{"compound": "an O vacancy near the interface of nitrided SiO2 on the polar faces of 4H-SiC", "system": "5.4 Å into the amorphous SiO2 from interface 2, the C face, (000-1), of 4H-SiC against nitrided SiO2, at a site bonded to 2 Si, Fermi level at the VBM of 4H-SiC, against O2 molecules", "method": "r²SCAN", "remark": "one site in one model; the carrier is trapped on other atoms nearby; its rebonding leaves an atom further out short of a bond; not checked against measurements", "formation energy (charge +1) [eV]": 4.77}
{"compound": "bare (0001)-oriented cobalt surface", "system": "ordered monolayer of the carboxylic acid C7HF5O2 (R-COOH → RCOO* + ½ H2, R = pentafluorophenyl), coverage 2.72 molecules nm⁻², 1 per surface cell", "method": "r2SCAN+rVV10 on rev-vdW-DF2 geometries", "remark": "not checked against measurements; uncertain by about 0.2 μB", "change in the ferromagnetic slab's spin moment on coating [μB per molecule]": 0.7}
{"compound": "corundum (Al2O3)", "system": "Ca-N pair (Ca_Al–N_O), defect charge of 0", "method": "r²SCAN", "Bader charge of Al (one atom 2.1 Å from the defect's centre) [e]": 2.49, "Bader charge of Al (one atom 2.3 Å from the defect's centre) [e]": 2.49, "Bader charge of O (one atom 2.4 Å from the defect's centre) [e]": -1.64, "Bader charge of Al (one atom 2.4 Å from the defect's centre) [e]": 2.49, "Bader charge of O (mean over 2 atoms 2.6 Å from the defect's centre, the lower in value of 2 sorts there) [e]": -1.65, "Bader charge of O (one atom 2.6 Å from the defect's centre, the higher in value of 2 sorts there) [e]": -1.17}
{"compound": "clean ZnO(10-10) surface (wurtzite, B4)", "system": "reaction Si2Cl6 → SiCl3* + SiCl3* (dissociative adsorption; SiCl3 = trichlorosilyl), 1.34 nm² slab cell", "method": "transition-state theory on ωB97M-V//r2SCAN+rVV10", "remark": "r2SCAN+rVV10 missed its lab check on barriers", "log10 of the rate constant of crossing the barrier in s⁻¹ (from the adsorbed state, 100 °C)": 8.2, "log10 of the rate constant of crossing the barrier in s⁻¹ (from the adsorbed state, 200 °C)": 9.1, "log10 of the rate constant of crossing the barrier in s⁻¹ (from the adsorbed state, 300 °C)": 9.7, "log10 of the rate constant of crossing the barrier in s⁻¹ (from the adsorbed state, 400 °C)": 10.1}
{"compound": "bare hexagonal La2O3(0001)", "system": "surface O atom (bonded to O and 4 La; 2.2 Å below the adsorbate-free surface's top heavy atom) beside reacted F2 (split into 2 × F (on La)), coverage 0.83 per nm²", "method": "r2SCAN on r2SCAN+rVV10 geometries", "remark": "other products may be lower; a little less sure, as it converged slowly", "Bader charge of O (with the core hole, counting its charge) [e]": -0.44}
{"compound": "the aqueous cleavage of the Si-O bond of Si(NH2)(OH)2-OSiH3 (a cluster model of silicon oxynitride) by water (helped by H3PO4)", "system": "3 further explicit waters, etchant at 1 mol/L, associative path", "method": "ωB97M-V/SMD//B3LYP-D4", "remark": "this method missed its lab check; probably overstates the barrier, as another protonated group would leave first; rough, as its top isn't a saddle", "gas-phase electronic part of the Gibbs energy barrier at 25 °C [kJ/mol]": 195.8, "continuum solvation part of the Gibbs energy barrier at 25 °C [kJ/mol]": -130.6, "zero-point part of the Gibbs energy barrier at 25 °C [kJ/mol]": -8.0, "thermal enthalpy part of the Gibbs energy barrier at 25 °C [kJ/mol]": -0.1, "entropic (-TΔS) part of the Gibbs energy barrier at 25 °C [kJ/mol]": -1.5}
{"compound": "OH-terminated m-HfO2(-111) (terminal OH: 2.3 nm⁻², bridging OH: 2.3 nm⁻²)", "system": "Cl atom (bonded to Nb; Cl-Nb 2.32 Å; one of 2 alike) of intact adsorbed NbCl5, adsorbed at a surface density of 0.76 × 10¹⁴ per cm²", "method": "PBEsol ΔSCF on r2SCAN+rVV10 geometries", "remark": "its lab check passed, but had no case like this; a bond of the surface opens", "core-level Cl 2p3/2 binding energy (from the vacuum level of the adsorbate-free surface, calibrated to one measured line) [eV]": 203.97}
{"compound": "monoclinic ZrO2", "space_group": "P21/c", "system": "Te on O's site, charge -1, spin 1/2, on the O site with 3 Zr at a mean 2.09 Å, about C1 symmetry, nucleus: Zr with 7 O at 2.04 to 2.30 Å, 3.07 Å from the atom with the most spin", "method": "PBEsol on HSE06 geometries", "remark": "not checked against measurements", "quadrupole coupling eQVzz/h of ⁹¹Zr [MHz]": 4.59}